## Ruddlesden-Popper Ba3Ti2O7, (001) film at -2% biaxial strain, space group I4/mmm
LDA results
remark: not checked against measurements
deformation energy vs. the unstressed lattice: 123.0 meV per formula unit
mean in-plane stress (positive for tension): -6.6 GPa

## asymmetric high-angle grain boundary in bcc Mo, Σ33 (-2 -13 5)/(-3 -3 2), 33.6°, with interstitial C impurity, MLFF-screened site, rank 24 out of 76 counting from the most stable, areal solute concentration 0.72 atoms/nm²
LAK + Landauer transport results
remark: the same calculation in r2SCAN missed its lab check on pure metals' clean boundaries
segregation-induced change in GB specific resistance: 0.079 fΩ m²
AR: 0.965 fΩ m²
electron reflection coefficient R (mean), (-2 -13 5) side incidence: 53.3 %
electron reflection coefficient R (mean), (-3 -3 2) side incidence: 52.9 %
Landauer–Büttiker conductance per unit area: 0.5500 ×10¹⁵ S/m²

## C2H6* → 2 CH3* on the Si-terminated PtSi(011) surface (b < a < c)
rev-vdW-DF2 results
remark: this method missed its lab check
activation energy (Ea) relative to the adsorbed reactant state: 1.92 eV
transition-state level on the energy profile, with the gas-phase reactant as zero: 1.69 eV

## gas-phase dissociation Ru(CO)3(py) → Ru(CO)2(py) + CO, py: pyridine
ωB97M-V//ωB97X-D3(BJ) results
remark: not checked against measurements
ΔE_diss(0 K): 1.55 eV

## InP(110) + 10.9 F/nm² (adsorbed on the bare surface), removal of one surface atom as In(g), 1.47 nm² supercell
rev-vdW-DF2//r²SCAN+rVV10 results
remark: not checked against measurements; a rebuilt layer, which a real surface needn't reach; an upper bound
removal energy at the easiest site found, with any ligands taken from the surface: 4.50 eV

## bare InN(10-10), neutral Mg atom on In's site, 1.61 nm² supercell
RPBE//r²SCAN+rVV10 results
remark: r2SCAN+rVV10 missed its lab check; may include the trapping of the dopant's carrier
surface segregation energy referenced to layer 6, negative if favored: -0.53 eV
E_seg (layer 6 → layer 2), negative if favorable: 0.08 eV
segregation energy from the 6th to the 3rd atomic layer, negative if favorable: -0.12 eV
segregation energy from the sixth to the fourth atomic layer, negative if favourable: 0.07 eV

## polar o-phase (Pca21) Hf0.5Zr0.5O2 (011) film with 4 layers of metal ions and vacuum on both sides, polarized along c, alternating planes of hafnium and zirconium, F⁻ attached to the positive face and fluorine substituted for oxygen on the negative face, 1 of each per 37 Å²
r²SCAN+rVV10 results
remark: not checked against measurements
mean bond length of F bound to 1 cation (at the polarization's positive face): 1.90 Å
mean Bader charge of F bound to 1 cation (at the polarization's positive face): -0.69 e
mean bond distance from O to its 2 nearest-neighbor cations at the surface the polarization points toward: 1.98 Å
avg. Bader charge of O (CN = 2, +P surface): -1.24 e
mean bond distance from O to its 3 nearest-neighbor cations at the surface the polarization points toward: 2.09 Å
avg. Bader charge of O (CN = 3, +P surface): -1.29 e

## gas-phase dissociation BH2(tBu)⁺ (rearranged) → BH2 + tBu⁺
ωB97M-V//ωB97X-D3(BJ) results
remark: not checked against measurements
dissociation energy at 0 K: 1.63 eV

## elementary step cyclo[C(CHCH2)CHCHCHCHCH]* + O* -> cyclo[C(CHCH)CHCHCHCHCH]* + OH* on the Ru(10-11) surface
harmonic transition-state theory on r²SCAN+rVV10//rev-vdW-DF2 results
remark: the same calculation in rev-vdW-DF2 missed its lab check on barriers
log10 k_fwd (s⁻¹ per site, unit coverages) at 200 °C: -1.4
log10 k_fwd (s⁻¹ per site, unit coverages) at 300 °C: 1.2
log10 k_fwd (s⁻¹ per site, unit coverages) at 400 °C: 3.0
log10 of the backward rate constant in site⁻¹ s⁻¹ at 300 °C and unit coverages: 3.7

## amorphous 10:1:1 indium-gallium-zinc oxide, O atom (bonded to 4 In at 2.09 to 2.28 Å), sample 1, generated by quenching, no defect introduced
HSE06 on r²SCAN geometries results
remark: such values missed their lab check; a learned potential made the glass
C_Q (e²qQ/h) of ¹⁷O: -2.90 MHz

## the gas-phase dissociative electron attachment e⁻ + V(O)Me3 → VMe3⁻ + O
CCSD(T)//ωB97X-D3(BJ) results
remark: not checked against measurements; some of this molecule's thresholds have a large triples correction
thermochemical threshold Eth(0 K): 6.02 eV

## bixbyite In2O3 (Ia-3), interstitial F, charge -1, no free-carrier scattering, 1e20 defects/cm³, 300 K, relaxation-time approximation
PBEsol (partly with r²SCAN force constants) + T-matrix and Boltzmann transport results
remark: the same calculation in r2SCAN missed its lab check on dopants that give free carriers; the defect's scattering is probably a little low
vibrational frequency below which modes carry 50% of the phonon heat flux: 1.5 THz
phonon MFP at 50% thermal conductivity accumulation: 120 nm

## B19 AuCd (Pmma)
RPBE results
remark: not checked against measurements
electron-phonon coupling parameter: 0.602
λtr along the a axis: 0.618
transport electron-phonon coupling constant λtr along b: 0.676
transport EPC constant λtr (c axis): 0.662
ω_log: 4.65 meV

## the gas-phase ion-pair formation e⁻ + AlMe2(SiMe3) → AlMe(SiMe3)⁺ + CH3⁻ + e⁻
r²SCAN-D4//ωB97X-D3(BJ) results
remark: not checked against measurements
thermochemical threshold Eth(0 K): 9.04 eV

## Sc substituting for Al at the asymmetric 35.4° grain boundary (1 -4 1)/(-11 -4 5) (Σ27) in L12 Al3Sc, most stable configuration found, antisite areal density 0.94 nm⁻²
r²SCAN results
remark: not checked against measurements
mean energy change per antisite atom on segregation from a substitutional site in bulk Al3Sc (negative if bound): -1.62 eV

## m-HfO2 (101) slab in vacuum (P21/c, 12 cation layers), without adsorbed species
r²SCAN+rVV10 results
remark: not checked against measurements
avg. cation Bader charge, cation layer no. 1 from surface, avg. of both faces: 2.55 e
avg. cation Bader charge, cation layer no. 2 from surface, avg. of both faces: 2.64 e
avg. cation Bader charge, cation layer no. 3 from surface, avg. of both faces: 2.65 e
avg. cation Bader charge, cation layer no. 4 from surface, avg. of both faces: 2.65 e
avg. cation Bader charge, cation layer no. 5 from surface, avg. of both faces: 2.65 e
avg. cation Bader charge, cation layer no. 6 from surface, avg. of both faces: 2.65 e

## isolated neutral Rb–Ir diatomic system, lowest-energy state found, zero impact parameter, as a function of c.m. collision energy
scalar-relativistic LDA results
remark: not checked against measurements
distance of closest approach r0 at E = 300 eV: 0.941 Å
distance of closest approach r0 at E = 1000 eV: 0.701 Å
distance of closest approach r0 at E = 3000 eV: 0.515 Å

## gaseous MoHF2⁺, triplet, cation of: difluorohydridomolybdenum
ωB97X-D3(BJ) results
Mo-H internuclear distance: 1.665 Å
Mo–F distance (center to ligand): 1.765 Å
θ(F–Mo–F): 140 degrees
F-Mo-H bond angle: 110 degrees

## SiH2/NiSi(010) adsorption system, bare substrate, Pnma axes with b < a and b < c, not dissociated, surface concentration 0.89E14 cm-2
r²SCAN+rVV10 results
remark: the thin slab distorts; the surface is metastable, as it has a lower form; at best metastable, as a reacted form is lower in r2SCAN+rVV10; a bond of the surface opens
energy cost of deforming the surface to its adsorbed geometry: 1.24 eV
energy cost of distorting the adsorbate from its free geometry to its adsorbed geometry: 0.17 eV
interaction energy (E_int) of the distorted fragments, adsorbate and surface: -5.51 eV
adsorption energy contribution from nonlocal vdW correlation: -0.21 eV
adsorption-induced change in zero-point energy: 0.14 eV
highest normal-mode wavenumber of the adsorbate in the harmonic approximation: 2152 cm⁻¹

## isolated neutral Ge–Xe diatomic system, lowest-energy state found, zero impact parameter, as a function of c.m. collision energy
scalar-relativistic ωB97M-V results
remark: not checked against measurements
distance of closest approach r0 at E = 1000 eV: 0.665 Å
distance of closest approach r0 at E = 3000 eV: 0.4695 Å

## amorphous 1:1:2 indium-gallium-zinc oxide, Zn atom (bonded to 4 O; 3.14 Å from the defect) at interstitial H (charge +1; as a hydroxyl; nearest metals Ga at 2.4 Å, Ga at 2.6 Å, In at 2.8 Å, Zn at 3.1 Å and In at 3.3 Å)
r²SCAN results
remark: such values missed their lab check; a learned potential made the glass
electric quadrupole interaction constant C_Q(⁶⁷Zn): -24.6 MHz
EFG asymmetry parameter η: 0.14

## amorphous HfO2 on amorphous InGa3Zn2O8, Ga atom (bonded to 4 O at 1.82 to 1.86 Å; 6.5 Å into the amorphous InGa3Zn2O8 from the interface) in a stack
r²SCAN ΔSCF on HSE06 geometries results
remark: atoms' shifts narrowly missed their lab check; one small model of the interface
Ga 2p CLS vs. mean BE inside a-InGa3Zn2O8: 0.01 eV

## chlorine interstitial in low-density a-InGaZnO4 with a density of 5.24 g cm⁻³, where at charge -1 it settles as chloride, Cl forming 2.37 Å and 2.53 Å bonds to Zn, Fermi level at the bottom of the conduction band, ½Cl2 as the reference state
HISS results
remark: a learned potential made the glass; not checked against measurements; one site in one model
E^f (q = -1): -2.50 eV

## t-ZrO2:Mn (P42/nmc) with 3.12% Mn on the cation sublattice and 1.56% charge-compensating V_O on the O sublattice, zero external stress, random alloy modelled by one Zr31MnO63 SQS
r²SCAN+rVV10 results
effective coordination number of Mn: 5.2
d_mean(Mn), bond length: 2.157 Å
effective coordination number of Zr: 6.7
d_mean(Zr), bond length: 2.155 Å
effective coordination number of O: 3.4
d_mean(O), bond length: 2.155 Å